DFT results

PBEsol (partly with r2SCAN force constants) + T-matrix and Boltzmann transport predicts that a substitutional S dopant (SSi) in silicon (1 × 10²⁰ cm⁻³ defects in the +1 charge state, 1 unpaired electron each, at 300 K in the relaxation time approximation, excluding scattering by free carriers) (remark: the same calculation in r2SCAN missed its lab check on dopants that give free carriers; leaves out scattering by the defect's spin or reorientation; from a small supercell, whose images affect the defect strongly) has a frequency at which the cumulative κL reaches 50% of its total of 1.5 THz and a phonon mean free path at 50% cumulative thermal conductivity of 1300 nm.